Compound; Space group; Case; Theory; Ge-site substitutional solution enthalpy of In [eV]; Enthalpy of solution of In substituting for Ge at the solubility limit [eV]; Volume change per In atom substituting for Ge [Å^3]; Eb(In_Ge–vacancy) [eV]
Hf3Ge2; P4/mbm; dilute In solute; DFT (r2SCAN); 0.75; 0.90; 8.3; -0.09